Simulation summary

compound, symmetry, case, functional, remark, result
amorphous Ga-Zn oxide (Ga:Zn = 5:1), -, "O atom (neighbours Ga at 1.90 Å (which has 4 O), Ga at 1.90 Å (5 O), Ga at 2.12 Å (5 O), Zn at 2.14 Å (4 O); 3.09 Å from the defect) at an O vacancy (charge +2; the missing O was bonded to 3 Ga and 1 Zn; nearest metals Ga at 2.1 Å, Ga at 2.3 Å, Ga at 2.8 Å, Zn at 2.9 Å and Ga at 3.1 Å), 1 eV broadening, energy scale calibrated to ZnO's measured peak", r²SCAN with a full core hole, such values missed their lab check; a learned potential made the glass; includes a lasting rearrangement of the glass, photon energy at which the O K-edge absorption cross section first reaches 0.25 Mb 532.88 eV; O K-edge XAS centroid (528–548 eV) 538.67 eV; 1st peak energy in O K-XANES (of 2 peaks) 534.3 eV; photon energy of O K-edge absorption peak 2 of 2 537.4 eV
"hydroxylated α-cristobalite SiO₂(101) (single silanols, 4.9 OH/nm²)", -, "band of the Si-O stretch of OH bonded to Si (mixed with the motion of the slab's own bonds; the lower in wavenumber of 2 such; one mode per cell) at the reacting site before the step O-HfCl3* + N2H4 → O-HfCl2(NHNH2)* + HCl (earlier: HfCl4 binds at O-H and loses Cl as HCl), 1.6 nm² cell", DFT-PBEsol, "not checked against measurements; rough, from few k-points", in-plane infrared intensity Ix + Iy per cell 120 km/mol
reaction Rh(cyclo[CH2CH2CHCHCH2CHCHCH])(Cp)* → Rh(Cp)* + cyclo[CH2CH2CHCHCH2CHCHCH]* on Rh(211), -, -, optB88-vdW//rev-vdW-DF2, "the same calculation in rev-vdW-DF2 missed its lab check; an adsorbate's ring lies on the surface, and has nearly left its metal", reaction barrier measured from the adsorbed reactant 0.20 eV
periodic bulk crystal of BaF₂, Fm-3m, etch reaction BaF2(s) + 2 CO(g) → BaF2(CO)2(g), ωB97M-V//r²SCAN+rVV10, only r2SCAN+rVV10 has a lab check's verdict, net reaction energy per atom removed 3.72 eV
RuAl, Pm3̄m, "Ru randomly substituted for Al, 2.8 per 100 lattice sites, or 6% of the Al sites, begun with parallel moments", r²SCAN on PBEsol geometries, this functional tends to overestimate metals' moments, "g(EF), electronic density of states per atom at the Fermi level 0.73 states/(eV atom)"
"aqueous conversion of [Cu(C8H4O4)(H2O)5] (octahedral, doublet, ligand bound by 1 carboxyl O) to [Cu(C8H4O4)(H2O)2] (square planar, doublet, ligand bound by 2 carboxyl O)", -, "balanced by liquid water; ligand, in any protonation state: phthalate", PBE0-D3(BJ)/SMD//B3LYP-D4 with no outer waters, not checked against measurements, "standard Gibbs energy change (ΔG°, 25 °C) -9.6 kJ/mol"
H₂O(ads) → OH(ads) + H(ads) on Mo(321) at a (CH₃)₃CN precoverage of 3.0 nm⁻², -, 1.67 nm² cell, r²SCAN+rVV10//rev-vdW-DF2, "the same calculation in rev-vdW-DF2 missed its lab check on clean surfaces' barriers; the layer has a lower arrangement that the search missed; counts from the reactant's rearranged layer; the top may be too high, as its layer is in a higher form than the reactant's; the search may have missed a lower arrangement of the layer", reverse reaction barrier with respect to separately adsorbed products 2.28 eV
polar orthorhombic HfO₂(111) thin film (space group Pca2_1) with chromium (111) top and bottom electrodes shorted together, -, "6 cation planes thick, bcc Cr strained to fit the film, abrupt single-domain model, polarization counted from cubic fluorite, at the interface that the polarization points away from", r²SCAN+rVV10, not checked against measurements; the electrode is strained by up to 5.6%, "N_contacts/A for O(film)–Cr(electrode) 15.6 per nm²; minimum d(O–Cr) across the interface (film O, electrode Cr) 1.90 Å; ⟨d⟩ of O(film)–Cr(electrode) contacts 2.03 Å; N_contacts/A for Hf(film)–Cr(electrode) 31.2 per nm²; minimum d(Hf–Cr) across the interface (film Hf, electrode Cr) 2.82 Å; ⟨d⟩ of Hf(film)–Cr(electrode) contacts 3.30 Å"
amorphous InGaO_x (In/Ga = 1/5), -, "Ga atom (bonded to 5 O; to 4 O without the defect; 3.56 Å from the defect) at interstitial H (charge -1; as H on metal; nearest metals Ga at 1.5 Å, In at 2.2 Å, Ga at 2.7 Å, Ga at 3.1 Å and Ga at 3.2 Å)", DFT-r2SCAN, "not checked against measurements; a learned potential made the glass; usually not the lowest form at this charge; without the cell's charged background, about 0.2 eV higher per unit of positive charge; with the core hole its sign may differ", "ΔEB(Ga 1s, initial state) with respect to the pristine-film Ga average -0.39 eV; change in the atom's initial-state Ga 1s binding energy on introducing the defect -0.64 eV"
gaseous NiH(iPr-amd), -, "name: (N,N'-diisopropylacetamidinato)hydridonickel", B2GP-PLYP-D3(BJ)//ωB97X-D3(BJ), not checked against measurements; a ground state's spin is unsure, adiabatic ionization energy (AIE) 7.33 eV
amorphous GaZnO_x (Ga/Zn = 2/1), -, "Ga atom (bonded to 4 O; 3.51 Å from the defect) at an O vacancy with two H 3.4 and 5.8 Å away (charge +2; as one H on metal and a hydroxyl; the missing O was bonded to 2 Ga and 1 Zn; the metals nearest to the vacant site are Ga at 1.7 Å, Ga at 2.0 Å, Zn at 2.2 Å, Ga at 3.3 Å and Zn at 3.4 Å)", HSE06 on r²SCAN geometries, such values missed their lab check; a learned potential made the glass; includes a lasting rearrangement of the glass, NQCC C_Q for Ga-71 -22.9 MHz
the reaction SiH4* → SiH3* + H* on Ni/Si-terminated NiSi(111) precovered with 1.9 (EtCp) per nm², -, 1.54 nm² cell, optB88-vdW//rev-vdW-DF2, not checked against measurements; an adsorbed state may be short-lived, energy of reaction with all species adsorbed separately -1.15 eV
"adsorbed Co(CO)₃(NO) splitting into adsorbed Co(CO)₃ and adsorbed NO on the Si-terminated (111) facet of CoSi₂, precovered with 2.7 N(CH₃)₂ nm⁻²", -, 1.12 nm² cell, rev-vdW-DF2, DFT didn't follow the whole path, "breaking Co-N bond distance at the TS 1.83 Å; transition-state imaginary-mode wavenumber with immobile slab atoms, sign dropped 74 cm⁻¹; net Bader charge of the adsorbate at the transition state -1.73 e; ΔZPE‡ (forward) -0.05 eV"
surface-bound atomic oxygen on palladium (111), -, "the most weakly bound atom of an adsorbed layer of 5.0 O atoms/nm² (3 per cell), with the others left on the surface, most stable site", rev-vdW-DF2, -, vertical position of O above the clean surface's outermost atoms 1.17 Å; d_min(O–Pd) 1.99 Å; distance from O to its nearest O neighbor in the adlayer 4.79 Å; Bader charge of the oxygen atom -0.64 e
2H-MoS₂, P6₃/mmc, "Mo-site Ti adjacent to a S vacancy, 2H polytype, at the measured lattice, charge -2, atom: S with 1 Ti at 2.37 Å and 2 Mo at 2.37 Å, 2.4 Å from the defect", r²SCAN ΔSCF, "such values missed their lab check, which had only other elements", S 2p binding energy shift with respect to the pristine bulk -1.35 eV; initial-state contribution to the S 2p core-level shift relative to the perfect crystal -1.41 eV; final-state relaxation contribution to the S 2p BE shift from the perfect-lattice value 0.06 eV
ligand exchange [Cu(H₂O)₆]²⁺ + C₅H₈NO₂⁻ ⇄ [Cu(C₅H₈NO₂)(H₂O)₄]⁺ + 2 H₂O in aqueous medium, -, "ligand, in any protonation state: L-prolinate", PBE0-D3(BJ)/SMD//B3LYP-D4 with no outer waters, the same calculation in ωB97M-V/SMD missed its lab check; the method's mean absolute error on like measurements is 10.0 log units, log10 of the complex formation constant at 25 °C 19.8